Simulation summary

| formula | symmetry | case | method | remark | E_surf [J/m^2] | measured |
|---|---|---|---|---|---|---|
| hcp Sn | P63/mmc | (0001) surface, 16.0 Å film | LDA+SOC | doubtful: it includes the strain energy of another functional's geometry | 0.61 | Sn (phase not stated): mean surface energy = 0.685 J/m² (at high temperature, zero creep) |
| (1 0 1) CoCuSn4 surface | P4/mmm | 14.4 Å film | PET-OMat-S (machine-learned potential) | - | 0.46 | - |